wurtzite AlN (No. 186), Sc-Hf pair (Sc_Al–Hf_Al), charge 0, spin 1/2, about C1 symmetry, nucleus: Al with 4 N at 1.88 to 1.89 Å, 5.32 Å from the atom with the most spin / HSE06 (remark: the isotropic part lacks core polarization) / ²⁷Al Fermi contact coupling A_iso 18.1 MHz / axial part b of the aluminum-27 hyperfine interaction (A∥ = A_iso + 2b) 0.85 MHz
alpha-Al2O3 (No. 167), O-La pair (O_i–La_Al), charge -1, spin 1/2, about C1 symmetry, nucleus: Al with 6 O at 1.80 to 2.05 Å, 2.41 Å from the atom with the most spin / HSE06 (remark: this charge is never the stable one; the isotropic part lacks core polarization) / ²⁷Al Fermi contact coupling A_iso -14.6 MHz / axial part b of the aluminum-27 hyperfine interaction (A∥ = A_iso + 2b) 0.97 MHz